Calculated properties

1. TiSiO4 (space group P63mc): r²SCAN+rVV10 (remark: doubtful) hole eff. mass (directional harmonic avg.) 1.878 mₑ